PBE run on V3B2 in P4/mbm, (100) surface, 5.7 Å film finished: work function φ = 4.08 eV
PET-OMAD-S (machine-learned potential) run on tetragonal Mo5As4 (molybdenum arsenide) in #87 finished: cell volume per atom = 16.5 A^3/atom